At the r2SCAN+rVV10 level, R-3 BaSnF6(01-12) on Pm-3m BaSnO3(110) shows a work of separation of 1.45 J m⁻², a d_min (film–substrate) of 1.91 Å and an interfacial dipole energy of -0.335 eV.

At the r2SCAN+rVV10 level, Cmcm BaPd(010) on I4/mmm TiAl3(101) shows a work of separation of 1.69 J m⁻², a d_min (film–substrate) of 2.40 Å and a contact potential difference (CPD) of -1.91 eV.